According to strained cells' stresses (r2SCAN), orthorhombic LiGaSe2 in Pna21 has a longitudinal modulus used as AMSET input of 65 GPa.

At the DFT (r2SCAN) level, tetragonal Ti5In2Sb in I4/mmm shows an atomic volume of 18 Å^3/atom.

According to Boltzmann equation in r2SCAN+rVV10, tetragonal CdIn2SnAs4 in I-42m has a r2SCAN BTE coherent share of κ_lat at room temperature of 1.01 % and a ⟨Γ/ω⟩ (phonon BTE, r2SCAN, 300 K) of 1.06 %.

At the hybrid DFT (HSE06) level, fergusonite LuNbO4 in C2/c shows a computed Eg (direct) of 5.32 eV and a computed band gap with SOC of 5.23 eV.

At the Boltzmann equation in r2SCAN+rVV10, with Cd's mass set to 24.3 level, MgCdZn2Te4 in I-4 (temperature: 300, mass of: Cd, mass: 24.3) shows a relative coherence contribution to the lattice thermal conductivity at room temperature (BTE, r2SCAN, one element's mass changed) of 0.82 %, a four-phonon scattering fraction for heat-carrying modes at room temperature from the Boltzmann transport equation with r2SCAN and an altered atomic mass for one element of 22.1 %, a mean free path above which phonons carry half of the heat at room temperature (Boltzmann transport equation, r²SCAN, altered mass for one element) of 317.5 nm, an a-axis lattice thermal conductivity κ_lat at room temperature with mass substitution on one element (r2SCAN, phonon BTE) of 10.61 W/mK, a κl,b (300 K, BTE, r2SCAN, mass substitution on one element) of 10.61 W/mK and a κph ∥ c (300 K, phonon BTE, DFT-r2SCAN, modified mass for one element) of 10.70 W/mK.

At the r2SCAN+rVV10 level, the orthorhombic TiTe5 (041) surface in Cmcm shows a γ_surf of 0.2 J m⁻².

At the r2SCAN, at 300 K with vibrations level, GdVO3 in Pnma shows a mean atomic volume at room temperature (r²SCAN, lattice vibrations included) of 11.57 Å^3/atom.

According to r2SCAN+rVV10, the tetragonal In8Se (211) surface in I4/mmm has a γ_surf of 0.4 J m⁻².